Computed values

Cu (Fm-3m), H_i-O_i defect pair, supercell with 108 lattice sites | RPBE on rescaled r2SCAN geometries (remark: not checked against measurements) | binding energy of the lowest-energy configuration found (positive = attractive): 0.038 eV
Rh(hfac) adsorbed on Rh(111), hfac: hexafluoroacetylacetonate | rev-vdW-DF2 | max. C-F bond length (adsorbate): 1.36 Å
polar orthorhombic (Pca21) HfO2 with Ta on 12.5% of the cation sites and N on 6.25% of the anion sites, stress-free, one quasi-random Hf28Ta4O60N4 cell, uniform polarization reversal with the polar and spacer layers swapping roles | r2SCAN+rVV10 | mean anion displacement relative to the cations: 0.575 Å | average dynamical charge per anion along the switching path: -2.02 e
a Si dangling bond (backed by three O) near the interface of SiO2 on Si(001) (model 2), 2.6 Å into the amorphous SiO2 from interface 1, total charge 0, reaction: Si-H + H2O → Si-OH + H2 | RPBE + transition-state theory with a kT/h prefactor (remark: one path at one site in one model; the products have a lower arrangement; not checked against measurements) | log10(k_rev/s⁻¹) with zero-point energy correction at 125 °C: -20.2 | log10(k_rev/s⁻¹) with zero-point energy correction at 400 °C: -6.4